Formula	Case	Functional	Remark	log10 uptake rate on W(110) minus log10 uptake rate on Si3N4 at 150 °C	log10 uptake rate on W(110) minus log10 uptake rate on Si3N4 at 250 °C	log10 uptake rate on W(110) minus log10 uptake rate on Si3N4 at 350 °C
bare W(110) versus amorphous Si3N4 with 4.3 NH2 and 4.3 NH per nm²	initial uptake of tetrakis(ethylmethylamido)hafnium after the inhibitor acetic acid (100 Pa; a full layer wherever it stays), precursor partial pressure 10 Pa	transition-state theory on optB88-vdW//r2SCAN+rVV10 (no better than guessing on published processes)	r2SCAN+rVV10 missed its lab check on sticking probabilities; first steps on ideal surfaces, not a film's selectivity; one patch of a glass that a learned potential made; the slab has a lower form; this approach missed its lab check on selectivity; uptake on Si3N4 may be too low; uptake on W(110) is rough	-26.1	-21.3	-17.9